First-principles data

At the r2SCAN level, Y3Zn2Al9 (space group Immm, orthorhombic) shows a 4d orbital population per Y atom (occupied states) of 2.4, an occupied Y 4d band center relative to the Fermi level of -2.33 eV, a 3d orbital population per Zn atom (occupied states) of 9.9, an occupied Zn 3d band center relative to the Fermi level of -8.06 eV, a 3p orbital population per Al atom (occupied states) of 2.3 and an occupied Al 3p band center relative to the Fermi level of -3.55 eV.

At the r2SCAN level, Rb2Zn3GeP4 (space group C222, orthorhombic) shows a 4p orbital population per Ge atom (occupied states) of 2.5, a 3p orbital population per P atom (occupied states) of 4.4 and a VBM-referenced center of mass of the occupied P 3p partial DOS of -2.43 eV.

At the r²SCAN+rVV10 level, LaSn3S6 (space group P21/m, monoclinic) shows a 5d orbital population per La atom (occupied states) of 1.8, a 4f orbital population per La atom (occupied states) of 0.2, an occupied La 4f band center relative to the Fermi level of -2.50 eV, a 5s orbital population per Sn atom (occupied states) of 1.5, an occupied Sn 5s band center relative to the Fermi level of -7.07 eV and a 5p orbital population per Sn atom (occupied states) of 1.8.

According to r2SCAN, Cs2ThF6 (space group Immm, orthorhombic) has a 5p orbital population per Cs atom (occupied states) of 5.9, a VBM-referenced center of mass of the occupied Cs 5p partial DOS of -4.26 eV, a 6d orbital population per Th atom (occupied states) of 1.1, a VBM-referenced center of mass of the occupied Th 6d partial DOS of -1.95 eV, a 5f orbital population per Th atom (occupied states) of 0.6 and a VBM-referenced center of mass of the occupied Th 5f partial DOS of -0.94 eV.